First-principles data

formula  space group  functional  result
KCdAs  P6_3/mmc  r2SCAN+rVV10  formation energy from the elements -0.52 eV per atom
Cs2Cd2ZnSnSb4  C222  HSE06  net spin moment 0.00 Bohr magnetons per atom
GaCl2F  Immm  r2SCAN+rVV10  mass per unit volume 3.50 g cm⁻³; energy relative to competing phases 17 meV per atom; E_coh 3.51 eV per atom
Tl3Al5As8  P-4  HSE06  calculated direct gap Eg^dir 1.20 eV